According to MS2, ordered InAl0.5Ga0.5O3 (R3, no. 146) has a calculated maximum gap around the Fermi energy of 2.048 eV and a calculated highest occupied to lowest unoccupied eigenvalue gap of 2.048 eV. According to r²SCAN0, Si substituting for Ga (Si_Ga) (site 1 of 3) in ordered In0.25Ga0.75S (P3m1, no. 156) (1 in 12) (remark: doubtful) has a calculated maximum gap around the Fermi energy of 2.007 eV, a total magnetic moment per cell of 0.500 μB and a largest single-site spin moment (m_max) of 0.028 μB. According to PBE+D3, a neutral O monovacancy (V_O) (site 2 of 4) in Ga2SiO5 (Pnma, no. 62) (32-atom cell) has a calculated maximum gap around the Fermi energy of 3.028 eV and a calculated highest occupied to lowest unoccupied eigenvalue gap of 3.028 eV. At the HSE06@PBE level, Cd substituting for Zn in MgZnGe2O6 (R3) (1 in 4) shows a calculated maximum gap around the Fermi energy of 4.214 eV and a calculated highest occupied to lowest unoccupied eigenvalue gap of 4.214 eV. According to HSE06@PBE, ordered Sn0.0625Si0.4375Ge0.5 (Pm, no. 6) has a calculated maximum gap around the Fermi energy of 0.808 eV and a calculated highest occupied to lowest unoccupied eigenvalue gap of 0.808 eV. At the HSE06 level, a 2D slab of Sb6SSe4Te4 shows a calculated maximum gap around the Fermi energy of 1.082 eV and a calculated highest occupied to lowest unoccupied eigenvalue gap of 1.082 eV. At the PBE level, neutral H at an interstitial site (H_i) in fluorite zirconia (24-atom cell) shows a calculated maximum gap around the Fermi energy of 1.492 eV and a calculated highest occupied to lowest unoccupied eigenvalue gap of 1.492 eV. In the lab, undoped ZrO2 (cubic fluorite, Fm-3m) shows a band gap of 5.8 eV (indirect). At the PBE0 level, As substituting for P (As_P) in aluminum phosphide (AlP) (I-4m2, no. 119) (under -0.8% of biaxial strain in the (001) plane, 1 in 27) shows a calculated maximum gap around the Fermi energy of 3.076 eV and a calculated highest occupied to lowest unoccupied eigenvalue gap of 3.076 eV. Experimentally, undoped AlP (zincblende, F-43m) has a band gap of 2.45 eV (298 K, indirect). According to HSE06@PBE, C substituting for N (C_N) (next to 3 Al and 1 In) in In2GaAl3N6 (Cm, no. 8) (1 in 18) has a calculated maximum gap around the Fermi energy of 1.514 eV, a total magnetic moment per cell of 1 μB and a largest single-site spin moment (m_max) of 0.160 μB. According to PBE, Sb substituting for Mg (Sb_Mg) in KMgScN2 (P-4m2, no. 115) (1 in 8) has a calculated maximum gap around the Fermi energy of 1.283 eV and a calculated highest occupied to lowest unoccupied eigenvalue gap of 0.000 eV. At the PBE level, In2GaP2As (P3m1) shows a calculated maximum gap around the Fermi energy of 0.216 eV and a calculated highest occupied to lowest unoccupied eigenvalue gap of 0.216 eV. At the HSE06@PBE level, a neutral O vacancy in α-LiAlO2 (R-3m) (under -0.75% of biaxial strain in the (0001) plane ({111} on the underlying cubic axes), 28-atom cell) shows a calculated maximum gap around the Fermi energy of 5.415 eV and a calculated highest occupied to lowest unoccupied eigenvalue gap of 5.415 eV.